Computed values

* tetragonal InRh2Hf2 in P4/mbm, no. 127: r2SCAN meta-GGA interband ε2 (0.5 eV) 75, interband ε2 (0.75 eV) 50, interband ε2 (1 eV) 40, interband ε2 (1.25 eV) 33, interband ε2 (1.5 eV) 21, interband ε2 (2 eV) 14
* tetragonal GaNi5B in P4/mmm, no. 123: r2SCAN meta-GGA interband ε2 (0.5 eV) 70, interband ε2 (0.75 eV) 49, interband ε2 (1 eV) 43, interband ε2 (1.25 eV) 31, interband ε2 (1.5 eV) 29, interband ε2 (2 eV) 26
* CaLaN in P3m1: r2SCAN+rVV10 interband ε2 (0.5 eV) 32, interband ε2 (0.75 eV) 38, interband ε2 (1 eV) 26, interband ε2 (1.25 eV) 13, interband ε2 (1.5 eV) 8.8, interband ε2 (2 eV) 5.5
* Ti4Rh3Ir in P4/mmm: r2SCAN meta-GGA interband ε2 (0.5 eV) 20, interband ε2 (0.75 eV) 22, interband ε2 (1 eV) 23, interband ε2 (1.25 eV) 26, interband ε2 (1.5 eV) 27, interband ε2 (2 eV) 22
* hexagonal In2Pt4YLa in P-6m2, no. 187: r2SCAN meta-GGA interband ε2 (0.5 eV) 90, interband ε2 (0.75 eV) 49, interband ε2 (1 eV) 31, interband ε2 (1.25 eV) 24, interband ε2 (1.5 eV) 17, interband ε2 (2 eV) 10
* tetragonal PdCaP in I41md, no. 109: r2SCAN meta-GGA interband ε2 (0.5 eV) 34, interband ε2 (0.75 eV) 8.0, interband ε2 (1 eV) 8.1, interband ε2 (1.25 eV) 8.8, interband ε2 (1.5 eV) 8.1, interband ε2 (2 eV) 15
* rhombohedral PtPd6Si in R-3, no. 148: r2SCAN meta-GGA interband ε2 (3 eV) 11, interband ε2 (5 eV) 5.5
* Ta2Co3Ni3 in Pmmm: r2SCAN meta-GGA interband ε2 (3 eV) 31, interband ε2 (5 eV) 8.0
* tetragonal GaZn2NiSr in P4/mmm, no. 123: r2SCAN meta-GGA interband ε2 (0.5 eV) 7.5, interband ε2 (0.75 eV) 5.9, interband ε2 (1 eV) 9.1, interband ε2 (1.25 eV) 16, interband ε2 (1.5 eV) 17, interband ε2 (2 eV) 21
* orthorhombic Au2AgCa2 in Immm, no. 71: r2SCAN meta-GGA interband ε2 (3 eV) 4.6, interband ε2 (5 eV) 4.7
* orthorhombic CuSeF in Pmn21, no. 31: r2SCAN meta-GGA interband ε2 (0.5 eV) 40, interband ε2 (0.75 eV) 40, interband ε2 (1 eV) 31, interband ε2 (1.25 eV) 15, interband ε2 (1.5 eV) 13, interband ε2 (2 eV) 11
* chalcopyrite InCuSe2 in I-42d, no. 122: r2SCAN meta-GGA interband ε2 (0.5 eV) 3.0, interband ε2 (0.75 eV) 2.9, interband ε2 (1 eV) 3.0, interband ε2 (1.25 eV) 3.2, interband ε2 (1.5 eV) 3.8, interband ε2 (2 eV) 7.9
* orthorhombic RuMn3 in Cmcm, no. 63: r2SCAN meta-GGA interband ε2 (3 eV) 20, interband ε2 (5 eV) 8.1
* rhombohedral Al4PtBaGe2 in R-3m, no. 166: r2SCAN meta-GGA interband ε2 (0.5 eV) 24, interband ε2 (0.75 eV) 17, interband ε2 (1 eV) 10, interband ε2 (1.25 eV) 12, interband ε2 (1.5 eV) 17, interband ε2 (2 eV) 19
* orthorhombic AlCuY in Pnma, no. 62: r2SCAN meta-GGA interband ε2 (0.5 eV) 55, interband ε2 (0.75 eV) 45, interband ε2 (1 eV) 40, interband ε2 (1.25 eV) 26, interband ε2 (1.5 eV) 25, interband ε2 (2 eV) 14
* monoclinic AlInAu3 in P21/m, no. 11: r2SCAN meta-GGA interband ε2 (3 eV) 6.7, interband ε2 (5 eV) 3.8
* Y2Pd3AuSi4 in P-4m2: r2SCAN meta-GGA interband ε2 (0.5 eV) 31, interband ε2 (0.75 eV) 28, interband ε2 (1 eV) 24, interband ε2 (1.25 eV) 22, interband ε2 (1.5 eV) 17, interband ε2 (2 eV) 13
* tetragonal RuLaPO in P4/nmm, no. 129: r2SCAN meta-GGA interband ε2 (3 eV) 7.3, interband ε2 (5 eV) 5.2
* tetragonal Co2TmB2C in I4/mmm, no. 139: r2SCAN meta-GGA interband ε2 (0.5 eV) 26, interband ε2 (0.75 eV) 41, interband ε2 (1 eV) 35, interband ε2 (1.25 eV) 32, interband ε2 (1.5 eV) 29, interband ε2 (2 eV) 27
* rhombohedral ZnNi6P in R-3m, no. 166: r2SCAN meta-GGA interband ε2 (3 eV) 11, interband ε2 (5 eV) 7.2
* cubic AcSrB12 in Fm-3m, no. 225: r2SCAN meta-GGA interband ε2 (0.5 eV) 28, interband ε2 (0.75 eV) 4.9, interband ε2 (1 eV) 1.8, interband ε2 (1.25 eV) 0.85, interband ε2 (1.5 eV) 0.50, interband ε2 (2 eV) 0.45
* orthorhombic InZnCu6 in Pmm2, no. 25: r2SCAN meta-GGA interband ε2 (0.5 eV) 17, interband ε2 (0.75 eV) 25, interband ε2 (1 eV) 27, interband ε2 (1.25 eV) 17, interband ε2 (1.5 eV) 12, interband ε2 (2 eV) 4.0
* orthorhombic In4CuCa in Cmcm, no. 63: r2SCAN meta-GGA interband ε2 (3 eV) 12, interband ε2 (5 eV) 3.8
* monoclinic Ag2Sb3S6 in C2/m, no. 12: r2SCAN meta-GGA interband ε2 (3 eV) 20, interband ε2 (5 eV) 7.4